ωB97M-V/SMD//B3LYP-D4 predicts that the intermediate in the aqueous cleavage of the Si-H bond of SiH3-H by F⁻ with NH4⁺ (3 further explicit waters, etchant at 1 mol/L, its parts already together, associative path; at this point: adduct) has a Si–H(leaving group) Wiberg bond index of 0.75, an IAO charge on the central Si atom of 0.72 e, a net atomic charge of the leaving H from IAO population analysis of -0.30 e and a Wiberg bond order of the new Si–F bond of 0.29.

r2SCAN+rVV10 gives antipolar orthorhombic (Pbca) Hf0.5Zr0.5O2 with Gd on 12.5% of the cation sites and compensating vacancies on 3.12% of the O sites (clamped to the polar phase's (001) plane at 0% biaxial strain, in its own lowest orientation, one quasi-random Hf14Zr14Gd4O62 cell) (remark: not checked against measurements) a total energy relative to the ferroelectric orthorhombic (Pca2_1) film of -0.9 meV per formula unit.

optB86b-vdW on r2SCAN geometries gives Mn interstitial migration in RhSi [Pnma, #62] (short axis b, intermediate axis a, long axis c) a Mn magnetic moment in the lowest-energy configuration of 1.60 μ_B.

RPBE//rev-vdW-DF2 predicts that the reaction Ir(MeCp)(cod)* → Ir(MeCp)* + cod* on Ir(100) (cod: 1,5-cyclooctadiene) (remark: the path may rise further; only an estimate, as no saddle converged) has an E<sub>a</sub> from the adsorbed reactant of 2.13 eV and a transition-state energy relative to the gas-phase reactant of 2.22 eV.

transition-state theory on ωB97M-V//r2SCAN+rVV10 predicts that the reaction O-H* + O-GeF3* → (O)2GeF2* + HF (later ligand exchange; following O-H* + GeF4 → O-GeF3* + HF; the grafted Ge is bonded to one O and one OH of the surface) on a-SiO<sub>2</sub> surface, OH coverage 4.1 nm⁻² (surface supercell of 1.45 nm²) (remark: r2SCAN+rVV10 missed its lab check on barriers; one patch of a glass that a learned potential made) has a log k (base 10, s⁻¹), 100 °C of -0.2, a log k (base 10, s⁻¹), 200 °C of 2.5, a log k (base 10, s⁻¹), 300 °C of 4.2 and a log k (base 10, s⁻¹), 400 °C of 5.4.

HSE06 gives a complex of the F interstitial and substitutional Ti on the Zr site in m-ZrO<sub>2</sub> (charge -2, spin 1/2, about C1 symmetry, nucleus: O with 1 Ti at 1.97 Å and 2 Zr at 2.06 to 2.10 Å, 1.97 Å from the atom with the most spin) a p-orbital spin population in the atom's PAW sphere of -0.010 electrons.

HSE06 on r2SCAN geometries predicts that an O atom (bonded to 1 Ga and 3 Zn; 3.06 Å from the defect) at an O vacancy (charge +2; the missing O was bonded to 1 In and 3 Zn; nearest metals Zn at 2.0 Å, Zn at 2.0 Å, In at 2.4 Å, Zn at 2.5 Å and Zn at 2.9 Å) in amorphous In-Ga-Zn oxide (In:Ga:Zn = 1:3:6) (remark: such values missed their lab check; a learned potential made the glass) has a ¹⁷O quadrupolar coupling constant C_Q of -2.47 MHz.

r2SCAN+rVV10 predicts that Me3In adsorbed on clean Ru(10-10) (coverage 1.09 per nm², reacted: split into InCH3 (on Ru) and 2 × CH3 (on Ru), 2 In-C bonds opened) (remark: this method missed its lab check) has a reactive adsorption energy from the gas (negative if exothermic) of -4.75 eV.

HSE06 (relaxed in HSE06) gives H_i defect in amorphous In-La oxide, cation ratio In:La = 5:1 (remark: a learned potential made the glass; not checked against measurements; the RPA puts such levels lower in energy) a SD over sites of the (+1/-1) CTL (hydridic H only at q = -1) of 0.29 eV.

r2SCAN with half a core hole gives an O atom (neighbours Ga at 1.89 Å (which has 3 O), Ga at 1.89 Å (4 O), Zn at 1.95 Å (4 O); 3.06 Å from the defect) at an O vacancy (charge 0; the missing O was bonded to 3 Ga; nearest metals Ga at 1.3 Å, Ga at 1.8 Å, Ga at 2.9 Å, Zn at 3.4 Å and Ga at 3.5 Å) in amorphous Ga-Zn oxide (Ga:Zn = 2:1) (1 eV broadening, energy scale calibrated to ZnO's measured peak) (remark: not checked against measurements; a learned potential made the glass; includes a lasting rearrangement of the glass) an oxygen K-edge photoabsorption cross section at peak 1 of 4 of 0.98 Mb, an O K-edge XAS peak cross-section (peak 2 of 4) of 1.53 Mb, a σ<sub>abs</sub> at the 3rd of 4 O K-edge peaks of 0.52 Mb and an absolute height of the 4th of 4 oxygen K-edge XAS peaks of 0.47 Mb.

r2SCAN gives an O atom (bonded to 1 Ga and 2 Zn; 3.07 Å from the defect) at interstitial H (charge -1; as a hydroxyl; nearest metals Zn at 2.2 Å, Zn at 2.4 Å, Zn at 2.4 Å, Zn at 2.4 Å and Zn at 2.7 Å) in a-Ga-Zn-O (cation ratio Ga:Zn = 1:2) (remark: such values missed their lab check; a learned potential made the glass; metals trap two of the electrons, and in HSE06 such forms are almost never as stable as charge +1; includes a lasting rearrangement of the glass) a ¹⁷O quadrupolar coupling constant C_Q of 4.26 MHz and a η (EFG) of 0.53.

r2SCAN+rVV10//rev-vdW-DF2 gives SiHCl<sub>3</sub>* dissociation to SiHCl<sub>2</sub>* + Cl* on the Co/Si termination of CoSi(100), EtCp-precovered at 1.9 nm⁻² (A = 1.56 nm²) (remark: the same calculation in rev-vdW-DF2 missed its lab check on clean surfaces' barriers; any barrier to entering the layer is left out; DFT didn't follow the whole path; the slab's lower magnetic state isn't used) a transition-state energy relative to the gas-phase reactant of -0.40 eV.